Computed values

sapphire (Al2O3), Pt_i, charge +1, spin 1/2, about C1 symmetry, nucleus: O with 3 Al at 1.86 to 1.94 Å and 1 Pt at 2.02 Å, 2.02 Å from the atom with the most spin / PBEsol on HSE06 geometries / a_iso(¹⁷O): -34.2 MHz / ¹⁷O dipolar hyperfine coupling T (A∥ = a_iso + 2T): -16.4 MHz / ¹⁷O CQ: -4.46 MHz / spin density integrated over the atom's Voronoi cell: 0.094 electrons
anatase TiO2 (space group I4_1/amd), substitutional vanadium impurity at the titanium site, charge +2, spin 1/2, about C1 symmetry, nucleus: O with 1 V at 1.79 Å and 2 Ti at 2.08 to 2.10 Å, 2.62 Å from the atom with the most spin / r²SCAN on HSE06 geometries (remark: a lower, rearranged state exists; in a test radical the isotropic part was over 25% off the all-electron value) / a_iso(¹⁷O): -11.6 MHz / ¹⁷O dipolar hyperfine coupling T (A∥ = a_iso + 2T): -9.34 MHz